| crystal | system | functional | remark | result |
|---|---|---|---|---|
| polar orthorhombic (Pca21) ZrO2 with uncompensated vacancies on 3.12% of the O sites | stress-free, Zr32O62 cell, uniform polarization reversal with oxygen crossing the cation planes, through Pbcm | DFT-r2SCAN | not checked against measurements | energy barrier for polarization reversal 125.4 meV per formula unit; energy of the switched state referenced to the as-built state, dopants staying on the same sites 2.0 meV per formula unit; spontaneous polarization P_s (half the switched charge along c) 65.9 μC/cm2 |
| polar o-HfO2 with 6.25% of the cations replaced by Ce | (111)-oriented film at +1% epitaxial strain, biaxial, one Hf30Ce2O64 special quasirandom structure, uniform switching through the t-phase | DFT-r2SCAN | not checked against measurements | energy barrier for polarization reversal 67.0 meV per formula unit; energy of the switched state referenced to the as-built state, dopants staying on the same sites 0.4 meV per formula unit; spontaneous polarization P_s (half the switched charge along c) 47.1 μC/cm2 |
| polar orthorhombic (Pca21) HfO2 with Sr on 3.12% of the cation sites and compensating vacancies on 1.56% of the O sites | (111) film at -2% biaxial strain, one quasi-random Hf31SrO63 cell, uniform polarization reversal with oxygen crossing the cation planes, through Pbcm | DFT-PBEsol | not checked against measurements | energy barrier for polarization reversal 144.0 meV per formula unit; energy of the switched state referenced to the as-built state, dopants staying on the same sites -1.3 meV per formula unit; spontaneous polarization P_s (half the switched charge along c) 64.0 μC/cm2 |
| wurtzite GaN with 12.5% Mg and 12.5% Ti on the cation sublattice | stress-free, one Ga36Mg6Ti6N48 SQS, most favourable unconstrained ferroelectric reversal path identified in a cell of 48 f.u. | DFT-PBEsol | not checked against measurements | energy barrier for polarization reversal 80.2 meV per formula unit |
| Y-substituted wurtzite Al0.67Sc0.33N (8.33% cation-site substitution) | (0001) film, in-plane biaxial strain -3%, a single quasi-random Al28Sc16Y4N48 configuration, best (lowest) unconstrained path found for reversing P in 48 f.u. | DFT-PBEsol | not checked against measurements | energy barrier for polarization reversal 66.7 meV per formula unit |
| Sr-substituted polar orthorhombic ZrO2 with Sr on 3.12% of cation sites and 1.56% of the O sites vacant to compensate it | (001)-oriented film at 0% epitaxial strain, biaxial, one Zr31SrO63 special quasirandom structure, uniform switching through the t-phase | DFT-PBEsol | not checked against measurements | energy barrier for polarization reversal 37.1 meV per formula unit; energy of the switched state referenced to the as-built state, dopants staying on the same sites 22.6 meV per formula unit; spontaneous polarization P_s (half the switched charge along c) 48.9 μC/cm2 |
| Gd-substituted wurtzite GaN (16.7% cation-site substitution) | (0001)-oriented film at +2% epitaxial strain, biaxial, one Ga40Gd8N48 special quasirandom structure, uniform switching through the hexagonal layered (h-BN-type) phase | HSE06 on r2SCAN+rVV10 geometries | not checked against measurements | energy barrier for polarization reversal 382.9 meV per formula unit |
| Gd-substituted wurtzite Al0.75Sc0.25N (8.33% cation-site substitution) | stress-free, one Al32Sc12Gd4N48 SQS, most favourable unconstrained ferroelectric reversal path identified in a cell of 48 f.u. | r2SCAN+rVV10 | not checked against measurements | energy barrier for polarization reversal 65.5 meV per formula unit |